Cs₂AgNbS₄ [Fddd]; r2SCAN+rVV10; VB1–VB2 splitting 0.17 eV
C₁₀H₈Cl₂O₄ [P-1]; r2SCAN+rVV10; VB1–VB2 splitting 0.09 eV
RbAuH3 [I4/mmm]; r2SCAN; VB1–VB2 splitting 0.96 eV
K₃La₂AcTe₆ [C2/m]; r2SCAN+rVV10; VB1–VB2 splitting 0.00 eV
Na₂(SH)Br [P2₁/m]; r2SCAN; VB1–VB2 splitting 0.22 eV
LaRhH₄ [Immm]; r2SCAN; VB1–VB2 splitting 0.69 eV
C₁₇H₁₂ClNO₅ [P-1]; r2SCAN+rVV10; VB1–VB2 splitting 0.21 eV
Ba₂SiAs₂ [P2₁/c]; r2SCAN+rVV10; VB1–VB2 splitting 0.39 eV